First-principles data

Crystal, Space group, Case, Theory, Remark, Result
Li4C2SO5, C2, -, GGA-PBEsol, doubtful, direction-averaged hole mass mh (harmonic mean) 2.198 m_e
ordered Mg0.8Zn0.2O, Immm, -, GGA-PBEsol, doubtful, direction-averaged hole mass mh (harmonic mean) 2.314 m_e
ordered Sn0.25Si0.5Ge0.25O2, P1, -, GGA-PBEsol, doubtful, direction-averaged hole mass mh (harmonic mean) 3.344 m_e
HfZrW2O10, P1, -, GGA-PBE, doubtful, direction-averaged hole mass mh (harmonic mean) 2.701 m_e
scandium tantalate, I41md, -, RPBE, -, direction-averaged hole mass mh (harmonic mean) 2.304 m_e
InGaSe2, P63mc, "sheet, 4 layers", PBE+D3(BJ), doubtful, direction-averaged hole mass mh (harmonic mean) 1.452 m_e
Al4Sb2AsBi, I-42m, -, mBJ, -, direction-averaged hole mass mh (harmonic mean) 0.201 m_e
ordered Al0.875Ga0.125Te0.375Se0.375S0.25, Pm, -, PBE+D4, -, direction-averaged hole mass mh (harmonic mean) 0.331 m_e
Sn3Se4S2, P-1, -, PBE+D3(BJ), -, direction-averaged hole mass mh (harmonic mean) 0.591 m_e; mixing energy relative to SnS2 and SnSe2 in the P-3m1 structure 3.101 meV atom⁻¹
ordered AlAs0.25P0.75, Cm, -, GGA-PBEsol, -, direction-averaged hole mass mh (harmonic mean) 0.387 m_e; mixing energy relative to AlAs and AlP in the P63mc structure 5.506 meV atom⁻¹
Cd4TeSSe2, Cm, -, r2SCAN meta-GGA, -, direction-averaged hole mass mh (harmonic mean) 0.276 m_e; mixing energy relative to Cd2SSe and Cd2TeSe in the Cm structure 13.26 meV atom⁻¹
BaSrHfTiO6, F-43m, -, GGA-PBE, doubtful, direction-averaged hole mass mh (harmonic mean) 1.227 m_e
ordered InBr0.5I0.5, C2/m, -, GGA-PBE, -, direction-averaged hole mass mh (harmonic mean) 0.236 m_e
B4N3P, Cm, -, LAK, -, direction-averaged hole mass mh (harmonic mean) 0.312 m_e
Mg2Be4P3N, Cm, -, GGA-PBE, -, direction-averaged hole mass mh (harmonic mean) 0.380 m_e
ordered Na0.5Li0.5TaO3, R3, -, DFT-LDA, doubtful, direction-averaged hole mass mh (harmonic mean) 2.078 m_e
ordered GaP0.8As0.2, Cm, -, PBE+D3, -, direction-averaged hole mass mh (harmonic mean) 0.195 m_e
InSbSeTe2, R3m, "2D form, 3L", revPBE+D3(BJ), doubtful: the gap is so narrow that the bands may be inverted, direction-averaged hole mass mh (harmonic mean) 0.742 m_e
δ-zinc dichloride, -, -, r2SCAN meta-GGA, -, direction-averaged hole mass mh (harmonic mean) 1.402 m_e
Cd4Zn2TeS5, C2, -, GGA-PBEsol, doubtful, direction-averaged hole mass mh (harmonic mean) 0.289 m_e
Pb4SO3, Pm, -, GGA-PBE, -, direction-averaged hole mass mh (harmonic mean) 1.403 m_e
Rb3Ge3Br2ClI6, Cm, -, DFT-LDA, -, direction-averaged hole mass mh (harmonic mean) 0.065 m_e
ordered Sn0.5Ge0.5Se, P21/m, "2D form, thickness 1 layer", rev-vdW-DF2, -, direction-averaged hole mass mh (harmonic mean) 0.200 m_e
ordered Sc0.5In0.125Al0.375N, P2/m, -, r2SCAN meta-GGA, -, direction-averaged hole mass mh (harmonic mean) 0.355 m_e
antimony oxysulfide, C2/m, "2D form, thickness 1 layer", rev-vdW-DF2, doubtful, direction-averaged hole mass mh (harmonic mean) 3.653 m_e
Ga3Al3As5N, P31m, -, GGA-PBEsol, -, direction-averaged hole mass mh (harmonic mean) 0.177 m_e; mixing energy relative to GaAlN2 and GaAlAs2 in the P3m1 structure 48.69 meV atom⁻¹
CdAl2SO3, R-3m, -, r2SCAN meta-GGA, -, direction-averaged hole mass mh (harmonic mean) 1.028 m_e; mixing energy relative to CdAl2O4 and CdAl2S4 in the Fd-3m structure 182.8 meV atom⁻¹
NaAg3Ta2Sb2O12, R3, -, GGA-PBE, -, direction-averaged hole mass mh (harmonic mean) 2.560 m_e; mixing energy relative to Ag2TaSbO6 and Na2TaSbO6 in the R-3 structure -0.560 meV atom⁻¹
InGa2P2As, Imm2, -, GGA-PBE, -, direction-averaged hole mass mh (harmonic mean) 0.106 m_e; isotropic shear modulus μ (Hill approximation) 39.80 GPa; Hill Young's modulus EH 99.11 GPa
Li9Sb2As, Cmcm, -, AM05, -, direction-averaged hole mass mh (harmonic mean) 0.446 m_e; mixing energy relative to Li3Sb and Li3As in the P63/mmc structure 7.971 meV atom⁻¹
MnSb2F12, P-1, "sheet, 1 layer", DFT-LDA, doubtful, direction-averaged hole mass mh (harmonic mean) 3.390 m_e
W4S3O5, Cm, -, optB88-vdW, -, direction-averaged hole mass mh (harmonic mean) 0.609 m_e